Crystal; Symmetry; Method; Remark; Enthalpy of mixing ΔH_mix from the P4/mmm end members Zr₃Ti₂Ag and Zr₃V₂Ag [meV/atom]
Zr6Ti3VAg2; I4mm; DFT-PBEsol; doubtful: the cell and its end members may not have kept one structure; 12.52